DFT results

According to DFT (PBEsol), a (11-20)-oriented surface of zinc silicon nitride [R3m] (6.1 Å film) has an electron affinity (EA) of 4.25 eV.
According to DFT (LDA), a two-dimensional (2D) nanosheet of ZrHf2Se6 [C2/m] (2 layers) has an electron affinity (EA) of 5.46 eV.
At the r²SCAN+rVV10 level, a neutral Te vacancy in a sheet of InTe (36-atom cell) shows an electron affinity (EA) of 4.60 eV.
According to PBE+D3(BJ), the (100) surface of Zn5S2Se2Te [I-4m2] (4.0 Å film) has an electron affinity (EA) of 3.43 eV.
At the PBE+D3(BJ) level, a two-dimensional (2D) nanosheet of BiSbSe3 [R3m] (1 layer) (remark: doubtful) shows an electron affinity (EA) of 4.90 eV.
According to HSE06@PBE, the (100) surface of Al5PAs4 [I-4] (17.8 Å film) has an electron affinity (EA) of 4.19 eV.
According to DFT (PBEsol), a (11-20)-oriented surface of bismuth arsenide [R3m] (12.6 Å film) has an electron affinity (EA) of 4.48 eV.
At the DFT (PBE) level, a (1 0 0)-oriented surface of Te8S [C2] (11.0 Å film) (remark: doubtful: the k-points may have missed a band edge, or a crossing of bands) shows an electron affinity (EA) of 3.76 eV.
According to DFT (PBE), a (11-20)-oriented surface of ordered In0.6Ga0.2Al0.2Sb [R3m] (4.5 Å film) has an electron affinity (EA) of 3.73 eV.
At the optB88-vdW level, a (11-20)-oriented surface of sodium bismuth sulfide [R-3m] (6.1 Å film) shows an electron affinity (EA) of 4.10 eV.
At the HSE03 level, the (100) surface of GeSc2Te4 [I-4m2] (8.9 Å film) shows an electron affinity (EA) of 3.97 eV.
At the DFT (PBEsol) level, a (11-20)-oriented surface of In2NP [R3m] (7.6 Å film) shows an electron affinity (EA) of 4.56 eV.
At the DFT (r2SCAN) level, a sheet of GeCrTe3 shows an electron affinity (EA) of 4.44 eV.
According to DFT (LDA), a two-dimensional (2D) nanosheet of InSbTe3 [R3m] (1 layer) (remark: doubtful) has an electron affinity (EA) of 4.97 eV.
At the PBE0@PBE level, a (0 1 0)-oriented surface of yttrium oxide [Pccn] (6.1 Å film) shows an electron affinity (EA) of 2.25 eV. When Y2O3 (Ia-3) is measured, the electron affinity is 1.84 eV.
According to revPBE+D3(BJ), a two-dimensional (2D) nanosheet of Sn3Se5S [R3] (2 layers) (remark: doubtful) has an electron affinity (EA) of 5.19 eV.
According to DFT (LDA), a (0 0 1)-oriented surface of yttrium nitride [Fm-3m] (7.2 Å film) has an electron affinity (EA) of 3.25 eV.
According to RPBE, the (010) surface of Ga2AlSb3 [Imm2] (13.0 Å film) has an electron affinity (EA) of 3.73 eV.
At the DFT (r2SCAN) level, a two-dimensional (2D) nanosheet of boron nitride shows an electron affinity (EA) of 0.80 eV.
According to DFT (PBEsol), a (0 1 0)-oriented surface of Ga4InAlAs6 [Cm] (12.2 Å film) has an electron affinity (EA) of 4.24 eV.
According to DFT (PBEsol), the (11-20) surface of GeSi3 [R3m] (7.8 Å film, hydrogen-capped) has an electron affinity (EA) of 3.54 eV.
At the DFT (LDA) level, a two-dimensional (2D) nanosheet of ordered MoSe1.5Te0.5 [Cm] (1 layer) (remark: doubtful) shows an electron affinity (EA) of 3.69 eV.
At the DFT (PBE) level, a (1 0 0)-oriented surface of Ga3PBi2 [Imm2] (8.5 Å film) shows an electron affinity (EA) of 3.80 eV.
At the PBE0@PBE level, a (0 1 0)-oriented surface of AlIn2P2As [Cm] (10.3 Å film) shows an electron affinity (EA) of 3.64 eV.
According to DFT (PBE), a (1 1 1)-oriented surface of antifluorite lithium sulfide [Fm-3m] (6.6 Å film) has an electron affinity (EA) of 1.20 eV.
According to r²SCAN+D3(BJ), a (1 0 0)-oriented surface of lanthanum orthoantimonate [Pbcn] (8.1 Å film) has an electron affinity (EA) of 3.73 eV.
At the WC level, a (1 1 0)-oriented surface of rock-salt lead selenide (8.8 Å film) shows an electron affinity (EA) of 3.48 eV. Experiment gives PbSe (Fm-3m) an electron affinity of 4.2 eV.
At the DFT (LDA) level, the (0001) surface of alpha-quartz SiO2 [P3221] (12.7 Å film) shows an electron affinity (EA) of 4.42 eV. As measured, SiO2 (amorphous) has an electron affinity of 0.9 eV (298 K).
According to DFT (PBE), a (0001)-oriented surface of alpha-quartz beryllium fluoride [P3121] (12.2 Å film) has an electron affinity (EA) of 2.10 eV.
At the DFT (LDA) level, the (001) surface of CdSb [Pbca] (13.1 Å film) shows an electron affinity (EA) of 4.26 eV.
According to HSE06@PBE, a neutral vacancy on the tellurium sublattice (3-fold site) in a sheet of GeSb2Se2Te2 (28-atom cell) (remark: doubtful) has an electron affinity (EA) of 4.01 eV.
At the DFT (PBEsol) level, the (10-10) surface of wurtzite ZnO [P63mc] (11.2 Å film) shows an electron affinity (EA) of 4.98 eV. Measurements on it find an electron affinity of 4.6 eV (single crystal, (10-10) face, sputtered and annealed, extrapolated to time zero after annealing, ARUPS).